monoclinic HfO2, Fe on the Hf site (Fe_Hf), total magnetic moment 6 μB for q = +2 and 5 μB for q = +1 / HISS (remark: the same atoms are lower as another defect; the spin is unsure; the host also self-traps holes; such values missed their lab check) / vertical photoionization energy (hole release from charge +2): 2.15 eV